Calculated properties

an O vacancy near the interface of GeO2 on Ge(001), 4.8 Å into the amorphous GeO2 from interface 1, at a site bonded to 2 Ge by HSE06 hybrid DFT (remark: one site in one model; not converged with the cell's size; this method missed its lab check) → effective correlation energy U (charge +1) 0.93 eV
the transition state for diffusion of H into the stepped Rh(211) surface, the most weakly bound atom of an adsorbed layer of 9.9 H atoms/nm² (7 per cell), with the others left on the surface, between its most stable site on the surface and that up to 2.15 Å deep by rev-vdW-DF2 (remark: the saddle leads to a state with another adatom moved) → height of H above the clean surface's top atoms -1.32 Å, distance from H to the nearest Rh 1.68 Å, distance from H to the nearest other H of the layer 2.97 Å, Bader charge of H -0.12 e
bare Si(100), with buckled dimers (p(2×2)), one impact of a neutral 25 eV C atom, incident along the normal, on a line that passes 1.79 Å from Si at the top and 0.84 Å from Si 1.4 Å below the top, slab at 0 K, depths below the host's highest atom, negative above it by r²SCAN molecular dynamics (remark: one trajectory, not a mean) → depth of the projectile (at 0.4 fs) -3.01 Å, depth of the projectile (at 3.6 fs) -2.38 Å, depth of the projectile (at 6.6 fs) -1.75 Å, depth of the projectile (at 9.7 fs) -1.12 Å, depth of the projectile (at 12.6 fs) -0.49 Å, depth of the projectile (at 15.6 fs) 0.14 Å
Si vacancy near the Si4O5N2/Si(001) interface, Si side of interface 1, 5.1 Å in, site bound to 4 Si by HSE06 hybrid DFT (remark: one site in one model) → net spin moment (charge state 0) 0.00 μB, shortest distance across the vacancy, Si-Si (charge state 0) 2.61 Å
polar Pca2_1 HfO2(001) slab between the (0001) faces of two zirconium electrodes shorted together, single-domain film of 8 cation planes, atomically sharp contacts to hcp zirconium strained to match it, polarization with respect to the cubic fluorite phase by r²SCAN+rVV10 (remark: not checked against measurements) → mean out-of-plane polar cation-anion offset in the bulk 0.29 Å
La at an Ru site in a-Ru37Ta37N26, unweighted average over sites by PBEsol on r²SCAN geometries (remark: not checked against measurements; a learned potential made the glass; only 2 sites gave a value) → substitution energy (against bulk La and bulk Ru) 1.60 eV
gas-phase ligand exchange Ti(N(CH3)2)3Cp + Zn(C2H5)2 → Ti(N(CH3)2)2(C2H5)Cp + Zn(N(CH3)2)(C2H5) by transition-state theory with Eckart tunneling on ωB97M-V//ωB97X-D3(BJ) (remark: not checked against measurements; part of the path wasn't followed, so the barrier may be higher) → log10 of the rate constant in cm³ molecule⁻¹ s⁻¹ (100 °C, high-pressure limit) -28.3, log10 of the rate constant in cm³ molecule⁻¹ s⁻¹ (200 °C, high-pressure limit) -26.0, log10 of the rate constant in cm³ molecule⁻¹ s⁻¹ (300 °C, high-pressure limit) -24.5, log10 of the rate constant in cm³ molecule⁻¹ s⁻¹ (400 °C, high-pressure limit) -23.4
alpha-quartz SiO2, Hf–P complex (Hf_Si–P_Si), charge 0, spin 1/2, about C1 symmetry, nucleus: Si with 4 O at 1.60 to 1.63 Å, 3.14 Å from the atom with the most spin by HSE06 hybrid DFT (remark: this charge is never the stable one) → net spin on the atom (in its Voronoi cell) 0.009 electrons, net s spin on the atom (in its PAW sphere) 0.001 electrons, net p spin on the atom (in its PAW sphere) 0.003 electrons, net d spin on the atom (in its PAW sphere) 0.003 electrons
reaction TiBr4* → TiBr3* + Br* on Al-terminated γ-TiAl(110) precovered with 17.5 Al per nm², A = 1.37 nm² by harmonic transition-state theory on RPBE//rev-vdW-DF2 (remark: may be too fast, as any rise to the separated fragments isn't counted) → log10 of the forward rate constant in s⁻¹ (200 °C) 11.4, log10 of the forward rate constant in s⁻¹ (300 °C) 11.7, log10 of the forward rate constant in s⁻¹ (400 °C) 11.9, log10 of the reaction probability per collision from the gas (300 °C) -2.7
6-atom In cluster on the bare RuO2(110) surface, most stable 3D or vertical isomer by DFT (PBEsol) (remark: the slab's magnetism may be an artefact) → shortest In-In distance within the cluster 2.92 Å, shortest distance to a surface O atom 2.08 Å, net Bader charge on the cluster 3.44 e, net Hirshfeld spin moment on the cluster 0.0 μB, adhesion energy against the free cluster frozen in this shape (positive if bound) 9.38 eV
HfO2 in Pca21, C on O's site next to F on O's site, charge 0, spin 1/2, on the O site with 3 Hf at a mean 2.10 Å and the O site with 4 Hf at a mean 2.18 Å, about C1 symmetry, nucleus: C with 4 Hf at 2.14 to 2.23 Å, part of the defect and with the most spin by HSE06 hybrid DFT (remark: this charge is never the stable one; the electron may be partly the host's own) → principal ¹³C hyperfine value (smallest in size) -26.9 MHz, principal ¹³C hyperfine value (middle in size) -28.1 MHz, principal ¹³C hyperfine value (largest in size) 149 MHz, core-polarization part of the isotropic ¹³C hyperfine coupling -68.5 MHz
reaction Si2H6* → 2 SiH3* on Si-terminated tetragonal MoSi2(112) precovered with 1.8 C6H6 per nm², A = 1.65 nm² by optB88-vdW//rev-vdW-DF2 (remark: the same calculation in rev-vdW-DF2 missed its lab check on clean surfaces' barriers; an adsorbed state may be short-lived) → reverse activation barrier from the separately adsorbed products 1.84 eV
tetragonal (P42/nmc) HfO2 with Al on 9.38% of the cation sites and V on 9.38% of the cation sites, stress-free, one quasi-random Hf26Al3V3O64 cell by HSE06 on r²SCAN+rVV10 geometries (remark: the same calculation in r2SCAN+rVV10 missed its lab check; the tetragonal cell is distorted, and is tetragonal only on average) → energy relative to the polar Pca21 phase -49.8 meV per formula unit
bare Mo(110), N atom (in C8H24N4Ta; bonded to 2 C and Ta, and to Mo of the surface; N-C 1.45 to 1.47 Å, N-Ta 2.35 Å, N-surface Mo 2.19 Å) of reacted Ta(NMe2)5 (split into C8H24N4Ta (on Mo) and C2H6N (on Mo)), coverage 0.89 per nm² by PBEsol ΔSCF on r²SCAN+rVV10 geometries (remark: not checked against measurements; other products may be lower) → core-level N 1s binding-energy shift (relative to N bonded to 2 C and Ta in gaseous Ta(NMe2)5, a mean over 5 such atoms, after adding the adsorbate-free surface's work function) 0.47 eV
BaTiO3-based perovskite alloy with 3 La on the Ba sublattice and 3 Al on the Ti sublattice per 8 formula units, single SQS realization, stress-free, space group Cm, pseudocubic a ≤ b ≤ c, single-domain, 0 K, fixed-strain (clamped) response by r²SCAN+rVV10 with PBEsol's Born charges and ε∞ (remark: this method missed its lab check; the cell is polar, so this may be a frozen ferroelectric's response) → permittivity between fields of ±1 MV/cm (along c) 122, polarization induced by 1 MV/cm (along c, in the stiffer sense) 10.05 μC/cm², energy density stored at 1 MV/cm (along c, in the stiffer sense) 3.94 J/cm³, polarization induced by 1 MV/cm (along c, in the softer sense) 11.33 μC/cm², energy density stored at 1 MV/cm (along c, in the softer sense) 4.33 J/cm³
cubic Cu in Fm-3m, No. 225, vacancy-assisted La migration, substitutional on the Cu site, paired with V_Cu by r2SCAN meta-GGA (remark: this method missed its lab check on differences between solutes) → activation energy of diffusion with equilibrium vacancies 1.11 eV, activation energy of diffusion at a fixed vacancy concentration -0.05 eV